Formula & System & Functional & Remark & Result \\
\hline
(100) HfF4 & ligand transfer F* + Zn(CH3)2 → CH3* + ZnF(CH3), which hands CH3 to a top Hf atom (originally bonded to 6 F), 1.52 nm² surface cell & r2SCAN+rVV10 & the saddle covers only part of the step; the saddle may be that of another motion & net Bader charge on the reacting Hf atom at the saddle point 2.86 e; net Bader charge on the reacting F atom at the saddle point -0.73 e; net Bader charge on the reacting Zn atom at the saddle point 0.97 e; net Bader charge on the reacting C atom at the saddle point -0.58 e \\
bare HfO2(-111) slab of the monoclinic polymorph & reaction ZrCp(NMe2)3 → Zr(C5H5)(NMe2)2* + NMe2* (dissociative adsorption), 1.31 nm² surface cell & r2SCAN+rVV10 & - & q_Bader of the reacting Hf atom at the TS 2.71 e; q_Bader of the reacting O atom at the TS -1.33 e; q_Bader of the reacting Zr atom at the TS 2.36 e; q_Bader of the reacting N atom at the TS -1.18 e \\